Crystal; Space group; System; Theory; Result
Pt3PdSe8; R-3m, no. 166; -; r²SCAN+D3(BJ); "crystallographic density D_x 8.196 g/cm^3; avg. NN distance r_NN 2.506 Å; a-axis length 7.378 Å; c-axis length 17.06 Å; Se-site bond length averaged over the 3 nearest neighbours 2.508 Å"
RhAl2; Fm-3m, no. 225; -; LDA; "electronic density of states near the Fermi level (within about 0.2 eV) 0.475 states/eV per atom; avg. Fermi velocity v_F 8.006 10⁵ m/s"
Ca7Bi3O2; I4/mmm, no. 139; on the lattice of Sr7Bi3O2; HSE; calculated band gap 0.00 eV
Co5Ti6; Immm; -; HSE; calculated band gap 0.00 eV
Hf2MnCo3; R-3m, no. 166; -1% biaxial strain in the (0001) plane; OFR2; net magnetization 0.55 Bohr magnetons per atom
Pb3GeO8; P2, no. 3; -; M06-2X; calculated band gap 3.89 eV
InAl4N2P3; I-4m2, no. 119; on the lattice of GaAl4N2P3; r²SCAN; "avg. NN distance r_NN 2.111 Å; In-site bond length averaged over the 4 nearest neighbours 2.429 Å"
Cs2H2Te; C2/c, no. 15; -; PET-OMat-S (machine-learned potential); compression modulus 12 GPa